{"compound": "Ca8Au2Al", "space_group": "C2/m", "method": "r²SCAN", "ρλ figure of merit along the worst transport axis [×10⁻¹⁶ Ω m²]": 37.9}
{"compound": "Mg2Pd3Al9", "space_group": "#15", "method": "r²SCAN", "ρλ figure of merit along the worst transport axis [×10⁻¹⁶ Ω m²]": 39.4}
{"compound": "Ba3Mn2WO9", "space_group": "P-3m1", "method": "r²SCAN+U", "ρλ figure of merit along the worst transport axis [×10⁻¹⁶ Ω m²]": 723, "spin polarization of the current [%]": 100}
{"compound": "La12Ni5Ga", "space_group": "Immm", "method": "r²SCAN", "ρλ figure of merit along the worst transport axis [×10⁻¹⁶ Ω m²]": 32.0}
{"compound": "La2YAg6", "space_group": "P6/mmm", "method": "r²SCAN", "ρλ figure of merit along the worst transport axis [×10⁻¹⁶ Ω m²]": 17.3}
{"compound": "TaFeAl", "space_group": "#74", "method": "r²SCAN", "ρλ figure of merit along the worst transport axis [×10⁻¹⁶ Ω m²]": 36.2}
{"compound": "DyZrSb", "space_group": "#139", "method": "r²SCAN+rVV10", "ρλ figure of merit along the worst transport axis [×10⁻¹⁶ Ω m²]": 30.2}
{"compound": "Y2Co2In2C", "space_group": "#12", "method": "r²SCAN", "ρλ figure of merit along the worst transport axis [×10⁻¹⁶ Ω m²]": 62.9}